In2GaP2As (space group P3m1) | rSCAN (remark: doubtful: it includes the strain energy of another functional's geometry) | formation energy -0.38 eV atom⁻¹
orthorhombic ordered Mg₀.₇₅Zn₀.₂₅S (space group Cmmm, orthorhombic) | GGA-PBE | formation energy -1.20 eV atom⁻¹
cubic SnPt₄Mg (space group F4̄3m, cubic) | GGA-PBEsol (remark: doubtful: it includes the strain energy of another functional's geometry) | formation energy -0.35 eV atom⁻¹
monoclinic ordered ScGa₀.₅Al₀.₅O₃ (space group Cm, monoclinic) | MS2 (remark: doubtful: it includes the strain energy of another functional's geometry) | formation energy -2.95 eV atom⁻¹
Ga4SbP4As (space group R3m) | GGA-PBEsol | formation energy -0.16 eV atom⁻¹
tetragonal In₄Cu (space group I4/mmm, tetragonal) | PET-OMAD-S (machine-learned potential) | formation energy 0.06 eV atom⁻¹
tetragonal In₂PdNi₃ (space group I4mm, tetragonal) | SevenNet-0 (machine-learned potential) | formation energy -0.12 eV atom⁻¹
cubic PbTe (space group Pm3̄m, cubic) | r2SCAN+rVV10 | formation energy -0.25 eV atom⁻¹ [measured: PbTe (B1, Fm-3m): formation enthalpy = -73.2 kJ/mol (298 K)]
AlScSi2O7 (space group C2) | GGA-PBEsol (remark: doubtful) | formation energy -3.09 eV atom⁻¹
cubic Sn₃In (space group Fm3̄m, cubic) | GGA-PBEsol | formation energy 0.01 eV atom⁻¹
orthorhombic PbMg₂Se₂S (space group Cmc2₁, orthorhombic) | optB88-vdW (remark: doubtful: it includes the strain energy of another functional's geometry) | formation energy -1.09 eV atom⁻¹
monoclinic PtTaS₄ (space group P2/m, monoclinic) | PBE+rVV10L (remark: doubtful: it includes the strain energy of another functional's geometry) | formation energy -0.63 eV atom⁻¹
RuNiAl2 (space group P21) | SevenNet-l3i5 (machine-learned potential) | formation energy -0.63 eV atom⁻¹
rhombohedral ordered Al₁.₅Ga₀.₅Se₃ (space group R3, rhombohedral) | WC | formation energy -0.79 eV atom⁻¹
Hf3ZrN2 (space group Cc) | LDA (remark: doubtful: it includes the strain energy of another functional's geometry) | formation energy -1.48 eV atom⁻¹
trigonal ordered Hg₀.₅Zn₀.₅Te (space group P3m1, trigonal) | r2SCAN+D3(BJ) (remark: doubtful: it includes the strain energy of another functional's geometry) | formation energy -0.34 eV atom⁻¹